Simulation summary

La6GaFeO2 in Fm-3m by DFT (r2SCAN) (remark: not the ground state; doubtful: the cell and its end members may not have kept one structure) → energy of mixing ΔE_mix (reference states: La3GaO and La3FeO, both in space group Pm-3m) 9.822 meV per atom